Calculated properties

calcium hafnium ruthenium oxide (Ca₂HfRuO₆) in I4/m, #87, lattice fixed to that of Sr₂HfRuO₆ | DFT-LDA | net magnetic moment μ: 0.2 μ_B/atom
scandium titanium oxide (ScTiO₃) in R3̄c, #167 | GGA-PBEsol | net magnetic moment μ: 0.2 μ_B/atom
manganese zinc nitride (Mn₂Zn₂N) in Cmmm, #65, lattice fixed to that of Mn₂Co₂N | GGA-PBEsol | net magnetic moment μ: 0.7 μ_B/atom
Co₅Pt₂Cu intermetallic in P3m1, #156, +0.5% biaxial strain parallel to (0001) | DFT-LDA | net magnetic moment μ: 1.1 μ_B/atom
lithium lanthanum ruthenium oxide (LiLaRu₂O₆) in P4/mmm, #123, P = 20 GPa | SCAN (remark: doubtful) | net magnetic moment μ: 0.4 μ_B/atom
inverse Heusler Mn2NiSi in F-43m | GGA-PBE (remark: not the ground state) | net magnetic moment μ: 1.0 μ_B/atom
strontium cobalt chromium fluoride (SrCoCrF₇) in C2, #5 | PBE+U | net magnetic moment μ: 0.0 μ_B/atom
gadolinium cobalt silver boride (GdCoAgB₂) in I4̄m2, #119 | r²SCAN | net magnetic moment μ: 1.7 μ_B/atom
Cr₂SbO₅ in I4₁/amd, #141 | r²SCAN | net magnetic moment μ: 0.9 μ_B/atom
calcium manganese iron phosphide (CaMnFeP₂) in I4̄m2, #119, lattice fixed to that of CaMnFeAs₂ | GGA-PBE | net magnetic moment μ: 0.3 μ_B/atom
MnFe₂PdNi₂ intermetallic in Cm, #8 | DFT-LDA | net magnetic moment μ: 1.6 μ_B/atom
Magnéli phase V₅O₉ in P1̄, #2, +2.4% biaxial strain parallel to (001) | GGA-PBEsol | net magnetic moment μ: 0.5 μ_B/atom
iron nickel silicide (Fe₃Ni₃Si₂) in Pmmm, #47, -1% biaxial strain parallel to (100) | DFT-LDA | net magnetic moment μ: 0.8 μ_B/atom
Ruddlesden–Popper Ca₃Mn₂O₇ in Cmc2₁, #36, +1.5% uniaxial strain parallel to [001] | DFT-LDA | net magnetic moment μ: 0.5 μ_B/atom
MnRu₆Al intermetallic in P4/mmm, #123, lattice fixed to that of MnNi₆Al | GGA-PBEsol | net magnetic moment μ: 0.1 μ_B/atom
CoPtNi intermetallic in P3m1, #156 | WC | net magnetic moment μ: 0.9 μ_B/atom
beta-Fe₂PO₅, -0.5% uniaxial strain parallel to [110] | r²SCAN | net magnetic moment μ: 0.0 μ_B/atom
La2NiVO6 in P4/mmm | WC (remark: doubtful) | net magnetic moment μ: 0.1 μ_B/atom
SrGeCrNbO6 in F-43m | GGA-PBEsol | net magnetic moment μ: 0.3 μ_B/atom
Fe₂Pt₃Ni intermetallic in P2/m, #10 | GGA-PBE | net magnetic moment μ: 1.3 μ_B/atom
cuprous chromite in C2/m, #12, biaxially strained by +1% in the (001) plane, cell otherwise fixed | PW91 | net magnetic moment μ: 0.0 μ_B/atom
Pd4Ni3 in R-3m, +3% biaxial strain in the (0001) plane | GGA-PBEsol | net magnetic moment μ: 0.5 μ_B/atom
lead nickel chloride (PbNiCl₄) in C2/m, #12, -1.5% biaxial strain parallel to (100) | GGA-PBE | net magnetic moment μ: 0.3 μ_B/atom
Mo₃Co intermetallic in P4/mmm, #123, lattice fixed to that of Fe₃Co | LDA (VWN) | net magnetic moment μ: 0.2 μ_B/atom